{"compound": "trigonal VSnS2Te2", "space_group": "P3m1, #156", "method": "HSE06+D3(BJ)", "E_form [eV atom⁻¹]": -0.55}
{"compound": "orthorhombic Nb4C3N", "space_group": "Cmmm, #65", "method": "TM", "E_form [eV atom⁻¹]": -0.81}
{"compound": "cubic Li-Y-Au-In compound LiYAuIn", "space_group": "F-43m, #216", "method": "vdW-DF", "E_form [eV atom⁻¹]": -0.59}
{"compound": "tetragonal rubidium lithium oxide (RbLiO)", "space_group": "P4/nmm, #129", "method": "DFT-PBEsol", "E_form [eV atom⁻¹]": -1.42}
{"compound": "rhombohedral ScSb3STe5", "space_group": "R3m, #160", "method": "optB88-vdW", "E_form [eV atom⁻¹]": -0.47}
{"compound": "orthorhombic K4SiGeAs4", "space_group": "I222, #23", "method": "MACE-MPA-0+D3(BJ) (machine-learned potential)", "E_form [eV atom⁻¹]": -0.43}
{"compound": "monoclinic LiSePS", "space_group": "Pm, #6", "method": "hybrid DFT (HSE06)", "E_form [eV atom⁻¹]": -0.62}
{"compound": "Ga2Al2As2PSb", "space_group": "P2", "method": "optPBE-vdW", "E_form [eV atom⁻¹]": -0.38}
{"compound": "Ca2Pd2Zn", "space_group": "Immm", "method": "hybrid DFT (HSE06)", "remark": "doubtful: it includes the strain energy of another functional's geometry", "E_form [eV atom⁻¹]": -0.76}
{"compound": "Pt3Ge2", "space_group": "Cmcm", "method": "DFT-PBEsol", "E_form [eV atom⁻¹]": -0.45}
{"compound": "rhombohedral GeBi2STe3", "space_group": "R3m, #160", "method": "r2SCAN+rVV10", "E_form [eV atom⁻¹]": -0.25}
{"compound": "rhombohedral Cd3GeI8", "space_group": "R-3m, #166", "method": "r2SCAN+rVV10", "E_form [eV atom⁻¹]": -0.88}
{"compound": "triclinic Ga4Se3S5", "space_group": "P1, #1", "method": "MS0", "remark": "doubtful: it includes the strain energy of another functional's geometry", "E_form [eV atom⁻¹]": -0.47}
{"compound": "tetragonal Ni-Pt-Co compound Ni2PtCo", "space_group": "P4/mmm, #123", "method": "RPA@PBEsol", "remark": "doubtful: it includes the strain energy of another functional's geometry", "E_form [eV atom⁻¹]": -0.09}
{"compound": "orthorhombic silver tin telluride (Ag2SnTe3)", "space_group": "Imm2, #44", "method": "hybrid DFT (HSE06)", "remark": "doubtful: it includes the strain energy of another functional's geometry", "E_form [eV atom⁻¹]": -0.22}
{"compound": "monoclinic Cu2GaBTe2Se2", "space_group": "C2, #5", "method": "hybrid DFT (HSE06)", "E_form [eV atom⁻¹]": -0.28}